Crystal & Space group & System & Theory & Remark & Net spin moment of the cell [μB] & Largest spin moment on one atom [μB] \\
\hline
Sr2P2O7 & C2/m & phosphorus-site tin (Sn_P), doped with 16.7% tin & BLYP & - & 0.987 & 0.702 \\
tetragonal SrTiO3 & I4/mcm & N substituting for O (6-fold site), 1 in 24 & GGA-PBEsol & - & 1 & 0.432 \\
SnGa2Mg3O8 & Cm & magnesium-site copper (Cu_Mg) (site 1 of 3), on 1 of 6 sublattice sites & GGA-PBEsol & - & 1 & 0.617 \\
LiZn2GaO4 & I-42m & neutral Li-on-Zn antisite, 32-atom cell & r²SCAN & doubtful: the moment doesn't fit the electron count, so bands are partly filled on this k-mesh & 0.545 & 0.071 \\